Computed values

We ran HSE on Ca2AsI [R-3m] and found that its calculated E_gap is 2.18 eV.

We ran TASK on LiB2PN4 [I-42m] and found that its calculated E_gap is 4.46 eV.

When KNH2 [P21/m] is calculated with HSE, the calculated E_gap is 3.58 eV.

When PbLa2S4 [I-42d] is calculated with HSE, the calculated E_gap is 2.78 eV.

When Nd2Ni2In [Immm] is calculated with r²SCAN (remark: 4f levels left out), the calculated E_gap is 0.00 eV.

When K11Zn8InF28 [C2/m] is calculated with HSE, the calculated E_gap is 4.94 eV.

When Ba4Sb2O [I4mm] is calculated with HSE, the calculated E_gap is 1.20 eV.

When Ca2O(O2) [P2/c] is calculated with HSE, the calculated E_gap is 4.84 eV.